Simulation summary

Q: What does GGA-PBEsol give for ordered GaP0.6As0.4(100) (Imm2) (5.9 Å slab)?
A: The γ_surf is 0.85 J m⁻².

Task: estimate the GGA-PBEsol result for the (100) surface of NbMoO4 (I-4m2) (7.9 Å film).
Answer: γ_surf 1.27 J m⁻²